Computed values

With DFT-r2SCAN, we obtain for the (111) surface of double perovskite IrCaBa2O6 (a half layer of Ca termination above Ba, from the bulk band edges) an ionization potential (IP) of 2.73 eV. Calculations on F on S's site in Sr3B2S6 (C2/c) (site 8f at 0.22 0.31 0.78) with r2SCAN with HSE06 band edges yield a charge-state transition level (+/0) referenced to the VBM of 2.40 eV and a charge-state transition level (+/0) under the CBM of 0.91 eV. Calculations on the (11-1) surface of In3GaN4 (Cm) (ending in InGaN2 over In2N2, from the bulk band edges) with DFT-r2SCAN yield a CBM depth below vacuum of 5.41 eV. Calculations on a neutral C vacancy in CuC2N3 (Cmcm) (C-rich) with r2SCAN+rVV10 yield a ΔM_net of 0.0 Bohr magnetons. With r2SCAN with HSE06 band edges, we obtain for Al on Zr's site in monoclinic ZrO2 (P21/c) (in the growth that favours it most) (remark: further charges may be stable) a defect formation energy E^f for a mid-gap Fermi level of 1.23 eV. With DFT-HSE06, we obtain for the (211) surface of Ag3Sn2Ge3P6 (I-43m) (ending in Ag over 2 Sn, from the bulk band edges) a CBM depth below vacuum of 4.64 eV. Calculations on the (112) surface of In5IrPr (P4/mmm) (2 In termination above PrIrIn) with DFT-r2SCAN yield a specific surface energy of 0.93 J m⁻². With DFT-r2SCAN, we obtain for the (10-11) surface of CrAuS2 (R-3m) (a half layer of Cr termination above S, from the bulk band edges) an ionization potential (IP) of 4.57 eV.